Computed values

Task: estimate the HSE06 result for Mg6SiGe2(100) surface (space group #71) (slab thickness = 4.5 Å).
Answer: theoretical bandgap 0.8 eV